DFT results

Crystal & Method & Energy difference ΔE with respect to the C2221 phase [meV/atom] \\
\hline
alpha-quartz SiO$_2$ & MACE-MPA-0 (machine-learned potential) & 8.11 \\